DFT results

AuCu₂Pt₂ (C2/m) was studied in r²SCAN, where its mean interatomic distance between platinum and its 12 nearest neighbouring atoms equals 2.731 angstrom. Within PBEsol, Co₂Fe₂NiPt₃ (Fmmm) is found to have a mean interatomic distance between platinum and its 12 nearest neighbouring atoms of 2.614 angstrom. Within r²SCAN, Ag₄PdPt₃ (C222) is found to have a mean interatomic distance between platinum and its 12 nearest neighbouring atoms of 2.835 angstrom.